{"compound": "Ag6K3Nb2PS12", "space_group": "#23", "method": "DFT-PBE", "mean distance from Nb to its 4 nearest neighbours [Å]": 2.296}
{"compound": "CdNbO7VZn", "space_group": "#1", "method": "DFT-PBE", "mean distance from Nb to its 4 nearest neighbours [Å]": 1.893}